{"formula": "(11-20)-oriented GaInTe2 surface", "sg": "R-3m", "case": "8.5 Å thick film", "xc": "DFT-PBE", "work function [eV]": 4.41}
{"formula": "(111)-oriented B32 ZnLi surface", "case": "3.5 Å thick film", "xc": "DFT-PBEsol", "work function [eV]": 3.78}
{"formula": "(100)-oriented Mo3W surface", "sg": "C2/m", "case": "8.9 Å thick film", "xc": "DFT-PBEsol", "work function [eV]": 4.73}
{"formula": "TaHfSe4", "sg": "C2/m", "case": "sheet, 1 ML", "xc": "DFT (LDA)", "work function [eV]": 5.09}